Al2 Ca1 O4 in Cmcm was studied in DFT-r2SCAN, where its computed gap's slope with the logarithm of the volume equals -8.66 eV, its gap's slope with pressure equals 43.6 meV per GPa and its computed least direct gap's slope with the logarithm of the volume equals -8.66 eV.
HfSbH in P-6m2 was studied in DFT-r2SCAN, where its computed gap's slope with the logarithm of the volume equals 0.70 eV, its gap's slope with pressure equals -6.0 meV per GPa and its computed least direct gap's slope with the logarithm of the volume equals 0.70 eV.